{"formula": "triclinic BaSrYNbO₆", "sg": "P1̄", "case": "conduction electrons", "xc": "HSE06 + spin-orbit coupling", "S at carrier concentration 1e+18 cm⁻³ and T = 900 K [μV K⁻¹]": -761, "S at carrier concentration 1e+19 cm⁻³ and T = 900 K [μV K⁻¹]": -563, "S at carrier concentration 1e+20 cm⁻³ and T = 900 K [μV K⁻¹]": -366, "S at carrier concentration 1e+21 cm⁻³ and T = 900 K [μV K⁻¹]": -177}
{"formula": "Cu2CdGeTe3S", "sg": "Cm", "case": "electrons", "xc": "HSE06 + spin-orbit coupling", "S at carrier concentration 1e+18 cm⁻³ and T = 900 K [μV K⁻¹]": -377, "S at carrier concentration 1e+19 cm⁻³ and T = 900 K [μV K⁻¹]": -311, "S at carrier concentration 1e+20 cm⁻³ and T = 900 K [μV K⁻¹]": -150}
{"formula": "GeRuSe", "sg": "Pmn21", "case": "electrons", "xc": "r2SCAN + spin-orbit coupling", "remark": "The undoped crystal's own electrons and holes change the coefficient by 10 μV/K or more up to 10¹⁸ per cm³ at 600 K and up to 10¹⁹ at 900 K, and the second set's often at heavier doping and lower temperature too. Those values hang on the gap, and on giving electrons and holes the same relaxation time. r2SCAN usually makes a gap too narrow. HSE06 gives these bands a gap of 1.10 eV", "S at carrier concentration 1e+18 cm⁻³ and T = 900 K [μV K⁻¹]": -134, "S at carrier concentration 1e+19 cm⁻³ and T = 900 K [μV K⁻¹]": -320, "S at carrier concentration 1e+20 cm⁻³ and T = 900 K [μV K⁻¹]": -310, "S at carrier concentration 1e+21 cm⁻³ and T = 900 K [μV K⁻¹]": -146}
{"formula": "rhombohedral PrCuO₂", "sg": "R3̄m", "case": "p-type carriers", "xc": "r2SCAN + spin-orbit coupling", "S at carrier concentration 1e+18 cm⁻³ and T = 900 K [μV K⁻¹]": 911, "S at carrier concentration 1e+19 cm⁻³ and T = 900 K [μV K⁻¹]": 713, "S at carrier concentration 1e+20 cm⁻³ and T = 900 K [μV K⁻¹]": 515, "S at carrier concentration 1e+21 cm⁻³ and T = 900 K [μV K⁻¹]": 319}
{"formula": "trigonal SrIr₂P₂", "sg": "P3₂21", "case": "conduction electrons", "xc": "HSE06 + spin-orbit coupling", "S at carrier concentration 1e+18 cm⁻³ and T = 900 K [μV K⁻¹]": -76, "S at carrier concentration 1e+19 cm⁻³ and T = 900 K [μV K⁻¹]": -149, "S at carrier concentration 1e+20 cm⁻³ and T = 900 K [μV K⁻¹]": -308, "S at carrier concentration 1e+21 cm⁻³ and T = 900 K [μV K⁻¹]": -154}
{"formula": "monoclinic InGa₂Sb₃", "sg": "Cc", "case": "p-type carriers", "xc": "r2SCAN + spin-orbit coupling", "remark": "The undoped crystal's own electrons and holes change the coefficient by 10 μV/K or more up to 10¹⁸ per cm³ at 300 K, up to 10¹⁹ at 600 K and up to 10¹⁹ at 900 K, and the second set's often at heavier doping and lower temperature too. Those values, of which some even have their sign reversed, hang on the gap, and on giving electrons and holes the same relaxation time. r2SCAN usually makes a gap too narrow. HSE06 gives these bands a gap of 0.40 eV", "S at carrier concentration 1e+18 cm⁻³ and T = 900 K [μV K⁻¹]": -112, "S at carrier concentration 1e+19 cm⁻³ and T = 900 K [μV K⁻¹]": 152, "S at carrier concentration 1e+20 cm⁻³ and T = 900 K [μV K⁻¹]": 172}
{"formula": "orthorhombic CaSnSeS", "sg": "Pmm2", "case": "p-type carriers", "xc": "HSE06 + spin-orbit coupling", "S at carrier concentration 1e+18 cm⁻³ and T = 900 K [μV K⁻¹]": 71, "S at carrier concentration 1e+19 cm⁻³ and T = 900 K [μV K⁻¹]": 169, "S at carrier concentration 1e+20 cm⁻³ and T = 900 K [μV K⁻¹]": 114}
{"formula": "monoclinic AgAlGe₂O₆", "sg": "C2/c", "case": "p-type carriers", "xc": "r2SCAN + spin-orbit coupling", "S at carrier concentration 1e+18 cm⁻³ and T = 900 K [μV K⁻¹]": 767, "S at carrier concentration 1e+19 cm⁻³ and T = 900 K [μV K⁻¹]": 568, "S at carrier concentration 1e+20 cm⁻³ and T = 900 K [μV K⁻¹]": 370, "S at carrier concentration 1e+21 cm⁻³ and T = 900 K [μV K⁻¹]": 170}
{"formula": "trigonal LaCuZnP₂", "sg": "P3m1", "case": "p-type carriers", "xc": "r2SCAN + spin-orbit coupling", "remark": "The undoped crystal's own electrons and holes change the coefficient by 10 μV/K or more up to 10¹⁸ per cm³ at 300 K, up to 10¹⁹ at 600 K and up to 10²⁰ at 900 K, and the second set's often at heavier doping and lower temperature too. Those values, of which some even have their sign reversed, hang on the gap, and on giving electrons and holes the same relaxation time. r2SCAN usually makes a gap too narrow. HSE06 gives these bands a gap of 0.48 eV", "S at carrier concentration 1e+18 cm⁻³ and T = 900 K [μV K⁻¹]": -28, "S at carrier concentration 1e+19 cm⁻³ and T = 900 K [μV K⁻¹]": 21, "S at carrier concentration 1e+20 cm⁻³ and T = 900 K [μV K⁻¹]": 203, "S at carrier concentration 1e+21 cm⁻³ and T = 900 K [μV K⁻¹]": 114}
{"formula": "perovskite strontium cerium oxide", "case": "p-type carriers", "xc": "HSE06 + spin-orbit coupling", "S at carrier concentration 1e+18 cm⁻³ and T = 900 K [μV K⁻¹]": 834, "S at carrier concentration 1e+19 cm⁻³ and T = 900 K [μV K⁻¹]": 635, "S at carrier concentration 1e+20 cm⁻³ and T = 900 K [μV K⁻¹]": 437, "S at carrier concentration 1e+21 cm⁻³ and T = 900 K [μV K⁻¹]": 242}
{"formula": "In3GaP4", "sg": "P-43m", "case": "electrons", "xc": "r2SCAN + spin-orbit coupling", "S at carrier concentration 1e+18 cm⁻³ and T = 900 K [μV K⁻¹]": -398, "S at carrier concentration 1e+19 cm⁻³ and T = 900 K [μV K⁻¹]": -225, "S at carrier concentration 1e+20 cm⁻³ and T = 900 K [μV K⁻¹]": -116}
{"formula": "trigonal Sc₄In₂O₉", "sg": "P3̄c1", "case": "p-type carriers", "xc": "r2SCAN + spin-orbit coupling", "S at carrier concentration 1e+18 cm⁻³ and T = 900 K [μV K⁻¹]": 863, "S at carrier concentration 1e+19 cm⁻³ and T = 900 K [μV K⁻¹]": 665, "S at carrier concentration 1e+20 cm⁻³ and T = 900 K [μV K⁻¹]": 467, "S at carrier concentration 1e+21 cm⁻³ and T = 900 K [μV K⁻¹]": 270}
{"formula": "AgRhS2", "sg": "P21/m", "case": "electrons", "xc": "r2SCAN + spin-orbit coupling", "remark": "The undoped crystal's own electrons and holes change the coefficient by 10 μV/K or more up to 10¹⁸ per cm³ at 900 K, and the second set's often at heavier doping and lower temperature too. Those values hang on the gap, and on giving electrons and holes the same relaxation time. r2SCAN usually makes a gap too narrow. HSE06 gives these bands a gap of 1.62 eV", "S at carrier concentration 1e+18 cm⁻³ and T = 900 K [μV K⁻¹]": -449, "S at carrier concentration 1e+19 cm⁻³ and T = 900 K [μV K⁻¹]": -446, "S at carrier concentration 1e+20 cm⁻³ and T = 900 K [μV K⁻¹]": -263, "S at carrier concentration 1e+21 cm⁻³ and T = 900 K [μV K⁻¹]": -106}
{"formula": "triclinic Na₃H₅Se₄O₁₆", "sg": "P1̄", "case": "p-type carriers", "xc": "r2SCAN + spin-orbit coupling", "remark": "The holes are so heavy that they may hop rather than move in bands, which the calculation assumes", "S at carrier concentration 1e+18 cm⁻³ and T = 900 K [μV K⁻¹]": 885, "S at carrier concentration 1e+19 cm⁻³ and T = 900 K [μV K⁻¹]": 687, "S at carrier concentration 1e+20 cm⁻³ and T = 900 K [μV K⁻¹]": 489, "S at carrier concentration 1e+21 cm⁻³ and T = 900 K [μV K⁻¹]": 290}
{"formula": "monoclinic BaWTeO₅F₂", "sg": "P2₁/c", "case": "p-type carriers", "xc": "r2SCAN + spin-orbit coupling", "S at carrier concentration 1e+18 cm⁻³ and T = 900 K [μV K⁻¹]": 729, "S at carrier concentration 1e+19 cm⁻³ and T = 900 K [μV K⁻¹]": 530, "S at carrier concentration 1e+20 cm⁻³ and T = 900 K [μV K⁻¹]": 332, "S at carrier concentration 1e+21 cm⁻³ and T = 900 K [μV K⁻¹]": 136}
{"formula": "Li3As", "sg": "P63/mmc", "case": "electrons", "xc": "r2SCAN + spin-orbit coupling", "remark": "The undoped crystal's own electrons and holes change the coefficient by 10 μV/K or more up to 10¹⁸ per cm³ at 900 K, and the second set's often at heavier doping and lower temperature too. Those values hang on the gap, and on giving electrons and holes the same relaxation time. r2SCAN usually makes a gap too narrow. HSE06 gives these bands a gap of 1.08 eV", "S at carrier concentration 1e+18 cm⁻³ and T = 900 K [μV K⁻¹]": -531, "S at carrier concentration 1e+19 cm⁻³ and T = 900 K [μV K⁻¹]": -349, "S at carrier concentration 1e+20 cm⁻³ and T = 900 K [μV K⁻¹]": -166}
{"formula": "monoclinic Sn₂P₂S₆ (tin hypothiodiphosphate)", "sg": "P2₁/c", "case": "conduction electrons", "xc": "r2SCAN + spin-orbit coupling", "S at carrier concentration 1e+18 cm⁻³ and T = 900 K [μV K⁻¹]": -633, "S at carrier concentration 1e+19 cm⁻³ and T = 900 K [μV K⁻¹]": -435, "S at carrier concentration 1e+20 cm⁻³ and T = 900 K [μV K⁻¹]": -240, "S at carrier concentration 1e+21 cm⁻³ and T = 900 K [μV K⁻¹]": -78}
{"formula": "orthorhombic CaB₅O₇F₃", "sg": "Cmc2₁", "case": "p-type carriers", "xc": "HSE06 + spin-orbit coupling", "S at carrier concentration 1e+18 cm⁻³ and T = 900 K [μV K⁻¹]": 800, "S at carrier concentration 1e+19 cm⁻³ and T = 900 K [μV K⁻¹]": 601, "S at carrier concentration 1e+20 cm⁻³ and T = 900 K [μV K⁻¹]": 403, "S at carrier concentration 1e+21 cm⁻³ and T = 900 K [μV K⁻¹]": 206}
{"formula": "V2O5", "sg": "Fdd2", "case": "electrons", "xc": "HSE06 + spin-orbit coupling", "S at carrier concentration 1e+18 cm⁻³ and T = 900 K [μV K⁻¹]": -788, "S at carrier concentration 1e+19 cm⁻³ and T = 900 K [μV K⁻¹]": -590, "S at carrier concentration 1e+20 cm⁻³ and T = 900 K [μV K⁻¹]": -392, "S at carrier concentration 1e+21 cm⁻³ and T = 900 K [μV K⁻¹]": -194}
{"formula": "rhombohedral LiNbO₂ (lithium niobite)", "sg": "R3m", "case": "conduction electrons", "xc": "r2SCAN + spin-orbit coupling", "S at carrier concentration 1e+18 cm⁻³ and T = 900 K [μV K⁻¹]": -862, "S at carrier concentration 1e+19 cm⁻³ and T = 900 K [μV K⁻¹]": -663, "S at carrier concentration 1e+20 cm⁻³ and T = 900 K [μV K⁻¹]": -465, "S at carrier concentration 1e+21 cm⁻³ and T = 900 K [μV K⁻¹]": -268}
{"formula": "Li2Nb4O11", "sg": "C2/c", "case": "holes", "xc": "HSE06 + spin-orbit coupling", "S at carrier concentration 1e+18 cm⁻³ and T = 900 K [μV K⁻¹]": 814, "S at carrier concentration 1e+19 cm⁻³ and T = 900 K [μV K⁻¹]": 616, "S at carrier concentration 1e+20 cm⁻³ and T = 900 K [μV K⁻¹]": 418, "S at carrier concentration 1e+21 cm⁻³ and T = 900 K [μV K⁻¹]": 226}
{"formula": "NaMgAs", "sg": "P4/nmm", "case": "holes", "xc": "r2SCAN + spin-orbit coupling", "S at carrier concentration 1e+18 cm⁻³ and T = 900 K [μV K⁻¹]": 744, "S at carrier concentration 1e+19 cm⁻³ and T = 900 K [μV K⁻¹]": 546, "S at carrier concentration 1e+20 cm⁻³ and T = 900 K [μV K⁻¹]": 349, "S at carrier concentration 1e+21 cm⁻³ and T = 900 K [μV K⁻¹]": 165}
{"formula": "monoclinic YAg₂SbS₄", "sg": "P2/m", "case": "p-type carriers", "xc": "HSE06 + spin-orbit coupling", "S at carrier concentration 1e+18 cm⁻³ and T = 900 K [μV K⁻¹]": 506, "S at carrier concentration 1e+19 cm⁻³ and T = 900 K [μV K⁻¹]": 432, "S at carrier concentration 1e+20 cm⁻³ and T = 900 K [μV K⁻¹]": 257, "S at carrier concentration 1e+21 cm⁻³ and T = 900 K [μV K⁻¹]": 106}
{"formula": "BaCaGeS4", "sg": "P21/m", "case": "electrons", "xc": "r2SCAN + spin-orbit coupling", "S at carrier concentration 1e+18 cm⁻³ and T = 900 K [μV K⁻¹]": -715, "S at carrier concentration 1e+19 cm⁻³ and T = 900 K [μV K⁻¹]": -517, "S at carrier concentration 1e+20 cm⁻³ and T = 900 K [μV K⁻¹]": -322, "S at carrier concentration 1e+21 cm⁻³ and T = 900 K [μV K⁻¹]": -145}
{"formula": "monoclinic HfTiS₄", "sg": "C2/m", "case": "p-type carriers", "xc": "HSE06 + spin-orbit coupling", "S at carrier concentration 1e+18 cm⁻³ and T = 900 K [μV K⁻¹]": 612, "S at carrier concentration 1e+19 cm⁻³ and T = 900 K [μV K⁻¹]": 505, "S at carrier concentration 1e+20 cm⁻³ and T = 900 K [μV K⁻¹]": 310, "S at carrier concentration 1e+21 cm⁻³ and T = 900 K [μV K⁻¹]": 131}
{"formula": "orthorhombic SrLu₂O₄ (strontium lutetium oxide)", "sg": "Cmcm", "case": "conduction electrons", "xc": "r2SCAN + spin-orbit coupling", "S at carrier concentration 1e+18 cm⁻³ and T = 900 K [μV K⁻¹]": -591, "S at carrier concentration 1e+19 cm⁻³ and T = 900 K [μV K⁻¹]": -394, "S at carrier concentration 1e+20 cm⁻³ and T = 900 K [μV K⁻¹]": -204, "S at carrier concentration 1e+21 cm⁻³ and T = 900 K [μV K⁻¹]": -64}
{"formula": "hexagonal Sr₆GaN₅", "sg": "P6₃/mcm", "case": "conduction electrons", "xc": "r2SCAN + spin-orbit coupling", "remark": "The undoped crystal's own electrons and holes change the coefficient by 10 μV/K or more up to 10¹⁸ per cm³ at 600 K and up to 10¹⁹ at 900 K, and the second set's often at heavier doping and lower temperature too. Those values hang on the gap, and on giving electrons and holes the same relaxation time. r2SCAN usually makes a gap too narrow. HSE06 gives these bands a gap of 1.17 eV", "S at carrier concentration 1e+18 cm⁻³ and T = 900 K [μV K⁻¹]": -308, "S at carrier concentration 1e+19 cm⁻³ and T = 900 K [μV K⁻¹]": -281, "S at carrier concentration 1e+20 cm⁻³ and T = 900 K [μV K⁻¹]": -136}
{"formula": "trigonal AgInP₂Se₆", "sg": "P3̄1c", "case": "conduction electrons", "xc": "HSE06 + spin-orbit coupling", "S at carrier concentration 1e+18 cm⁻³ and T = 900 K [μV K⁻¹]": -448, "S at carrier concentration 1e+19 cm⁻³ and T = 900 K [μV K⁻¹]": -256, "S at carrier concentration 1e+20 cm⁻³ and T = 900 K [μV K⁻¹]": -108}
{"formula": "rhombohedral MgTiN₂", "sg": "R3̄m", "case": "p-type carriers", "xc": "r2SCAN + spin-orbit coupling", "remark": "The undoped crystal's own electrons and holes change the coefficient by 10 μV/K or more up to 10¹⁸ per cm³ at 600 K and up to 10¹⁹ at 900 K, and the second set's often at heavier doping and lower temperature too. Those values hang on the gap, and on giving electrons and holes the same relaxation time. r2SCAN usually makes a gap too narrow. HSE06 gives these bands a gap of 1.27 eV", "S at carrier concentration 1e+18 cm⁻³ and T = 900 K [μV K⁻¹]": 36, "S at carrier concentration 1e+19 cm⁻³ and T = 900 K [μV K⁻¹]": 370, "S at carrier concentration 1e+20 cm⁻³ and T = 900 K [μV K⁻¹]": 286, "S at carrier concentration 1e+21 cm⁻³ and T = 900 K [μV K⁻¹]": 141}
{"formula": "monoclinic BiInAl₂S₆", "sg": "C2/c", "case": "p-type carriers", "xc": "HSE06 + spin-orbit coupling", "S at carrier concentration 1e+18 cm⁻³ and T = 900 K [μV K⁻¹]": 656, "S at carrier concentration 1e+19 cm⁻³ and T = 900 K [μV K⁻¹]": 458, "S at carrier concentration 1e+20 cm⁻³ and T = 900 K [μV K⁻¹]": 264, "S at carrier concentration 1e+21 cm⁻³ and T = 900 K [μV K⁻¹]": 93}
{"formula": "La(H2PO2)3", "sg": "P-1", "case": "electrons", "xc": "r2SCAN + spin-orbit coupling", "remark": "The electrons are so heavy that they may hop rather than move in bands, which the calculation assumes", "S at carrier concentration 1e+18 cm⁻³ and T = 900 K [μV K⁻¹]": -885, "S at carrier concentration 1e+19 cm⁻³ and T = 900 K [μV K⁻¹]": -688, "S at carrier concentration 1e+20 cm⁻³ and T = 900 K [μV K⁻¹]": -490, "S at carrier concentration 1e+21 cm⁻³ and T = 900 K [μV K⁻¹]": -290}
{"formula": "tetragonal HfZrGe₂O₈", "sg": "I4̄m2", "case": "conduction electrons", "xc": "HSE06 + spin-orbit coupling", "S at carrier concentration 1e+18 cm⁻³ and T = 900 K [μV K⁻¹]": -576, "S at carrier concentration 1e+19 cm⁻³ and T = 900 K [μV K⁻¹]": -380, "S at carrier concentration 1e+20 cm⁻³ and T = 900 K [μV K⁻¹]": -200, "S at carrier concentration 1e+21 cm⁻³ and T = 900 K [μV K⁻¹]": -102}